{"compound": "FeCoNi", "space_group": "Imm2", "system": "(100) surface, 6.2 Å film", "method": "DFT-PBE", "surface energy [J/m²]": 2.28}
{"compound": "Ru₂LaAs₂(100) slab", "space_group": "I4/mmm, no. 139", "system": "t_film = 8.4 Å", "method": "PET-OMAD-S (machine-learned potential)", "surface energy [J/m²]": 1.41}
{"compound": "Fe2Mn", "space_group": "P-3m1", "system": "(0001) surface, 11.9 Å film", "method": "MEAM (force field)", "remark": "not the ground state", "surface energy [J/m²]": 2.05}
{"compound": "AlTaO4", "space_group": "I41md", "system": "(110) surface, 4.6 Å film", "method": "DFT (r2SCAN)", "surface energy [J/m²]": 1.25}
{"compound": "Ga₂CS(112̄0) slab", "space_group": "R3m, no. 160", "system": "t_film = 7.0 Å", "method": "PET-OMAD-S (machine-learned potential)", "surface energy [J/m²]": 1.04}
{"compound": "delta′-Ti₂N(001) slab", "system": "t_film = 11.0 Å", "method": "optB86b-vdW", "remark": "doubtful: it includes the strain energy of another functional's geometry", "surface energy [J/m²]": 2.19}
{"compound": "TlPbI3", "space_group": "Cmcm", "system": "(110) surface, 8.7 Å film", "method": "MACE-MPA-0 (machine-learned potential)", "surface energy [J/m²]": 0.10}
{"compound": "C11b CuHf₂(100) slab", "system": "t_film = 6.3 Å", "method": "PET-OMat-S (machine-learned potential)", "surface energy [J/m²]": 1.93}
{"compound": "MgZnO2", "space_group": "P3m1", "system": "(11-20) surface, 8.2 Å film", "method": "rigid-ion Morse (force field)", "surface energy [J/m²]": 1.27}
{"compound": "ordered Na₀.₅Li₀.₅Cl(112̄0) slab", "space_group": "R3̄m, no. 166", "system": "t_film = 9.4 Å", "method": "DFT (r2SCAN)", "surface energy [J/m²]": 0.36}
{"compound": "SnPb₄Se₅(010) slab", "space_group": "R3̄m, no. 166", "system": "t_film = 4.3 Å", "method": "SevenNet-l3i5 (machine-learned potential)", "surface energy [J/m²]": 0.15}
{"compound": "GaAlAs2", "space_group": "P3m1", "system": "(11-20) surface, 8.0 Å film", "method": "DFT-PBE", "remark": "doubtful: it includes the strain energy of another functional's geometry", "surface energy [J/m²]": 0.55}
{"compound": "low cristobalite (SiO₂)", "system": "(100) slab, t_film = 10.1 Å", "method": "MS2", "remark": "doubtful: it includes the strain energy of another functional's geometry", "surface energy [J/m²]": 2.18, "measured": "SiO2 (phase not stated): mean surface energy = 0.287 J/m²"}
{"compound": "NiIrGeSi(100) slab", "space_group": "Pmn2₁, no. 31", "system": "t_film = 3.5 Å", "method": "PET-OMat-S (machine-learned potential)", "surface energy [J/m²]": 1.24}
{"compound": "ZnCaO₂(112̄0) slab", "space_group": "R3̄m, no. 166", "system": "t_film = 4.8 Å", "method": "DFT-PBEsol", "surface energy [J/m²]": 1.51}
{"compound": "S-phase Al₂CuMg(010) slab", "system": "t_film = 13.8 Å", "method": "PET-OMat-S (machine-learned potential)", "surface energy [J/m²]": 0.94}
{"compound": "Cu₂AgNi(010) slab", "space_group": "P2₁/m, no. 11", "system": "t_film = 6.6 Å", "method": "r2SCAN+rVV10", "remark": "doubtful: it includes the strain energy of another functional's geometry", "surface energy [J/m²]": 1.75}
{"compound": "NiRuGeSi(010) slab", "space_group": "Pmn2₁, no. 31", "system": "t_film = 16.5 Å", "method": "DFT-PBEsol", "surface energy [J/m²]": 2.46}
{"compound": "CdHgSSe", "space_group": "P3m1", "system": "(11-20) surface, 8.5 Å film", "method": "DFT-PBEsol", "surface energy [J/m²]": 0.24}
{"compound": "In₃NAs₂(100) slab", "space_group": "I4̄m2, no. 119", "system": "t_film = 6.1 Å", "method": "PET-MAD-S 1.6 (machine-learned potential)", "surface energy [J/m²]": 0.68}
{"compound": "MgAl", "space_group": "R-3m", "system": "(10-10) surface, 8.8 Å film", "method": "DFT-PBE", "surface energy [J/m²]": 0.72}
{"compound": "MnP-type PtGe", "space_group": "Pnma", "system": "(100) surface, 8.6 Å film", "method": "DFT-PBE", "remark": "doubtful: it includes the strain energy of another functional's geometry", "surface energy [J/m²]": 1.28}
{"compound": "NiTiGeSi(100) slab", "space_group": "Pmn2₁, no. 31", "system": "t_film = 5.8 Å", "method": "DFT-PBE", "surface energy [J/m²]": 1.18}
{"compound": "MoN", "space_group": "P63/mmc", "system": "(10-10) surface, 5.0 Å film", "method": "DFT-PBE", "surface energy [J/m²]": 1.81}